First-principles data

rev-vdW-DF2 run on LiTaRuSi (space group #216) finished: average electron effective mass = 0.34 m_0
HSEsol run on germanous oxide (space group #29), two-dimensional crystal, 1 layer finished: average electron effective mass = 0.90 m_0
HSE12s+SOC run on Ca2HgBr6 (space group #12), two-dimensional crystal, 2 layers finished: average electron effective mass = 0.54 m_0
MS1 run on MgPb3S2Se2 (space group #166) finished: average electron effective mass = 0.27 m_0
DFT-PBEsol run on K3NaAg2SbBi (space group #6) finished: average electron effective mass = 0.23 m_0
TM run on Ga2TeS (space group #164) finished: average electron effective mass = 0.20 m_0
DFT-PBEsol run on Pb2AuI7 (space group #2) (remark: doubtful) finished: average electron effective mass = 0.49 m_0
DFT (r2SCAN) run on BeCd3Te2Se2 (space group #35) finished: average electron effective mass = 0.13 m_0